r2SCAN gives niobium molybdenum silicide (Nb$_2$Mo$_4$Si$_5$) (#72) an EFG V$_{zz}$ (Nb) of 2.04 ×10²¹ V/m², a η of the EFG at Nb of 0.33, a magnitude of the Nb quadrupole coupling constant of 15.8 MHz and a frequency of the uppermost Nb NQR line of 2.61 MHz.

r2SCAN predicts that BaCu2Zn5 (Immm) has an EFG V$_{zz}$ (Ba) of -5.97 ×10²¹ V/m², a η of the EFG at Ba of 0.75, a magnitude of the Ba quadrupole coupling constant of 34.0 MHz, a frequency of the uppermost Ba NQR line of 18.6 MHz, an EFG V$_{zz}$ (Cu) of 0.51 ×10²¹ V/m² and a η of the EFG at Cu of 0.92.